Calculated properties

bismuth sulfide (Bi₂S₃), 2D form | vdW-DF | calculated minimum direct band gap: 1.518 eV
calcium metaantimonate (CaSb₂O₆) (#162), on the lattice of PbSb2O6 | HSE06@PBE | calculated minimum direct band gap: 4.397 eV